Calculated properties

At the HISS level, the (010) surface of KAsF6 in C2/m (11.5 Å film) shows an electron affinity χ of 2.6 eV.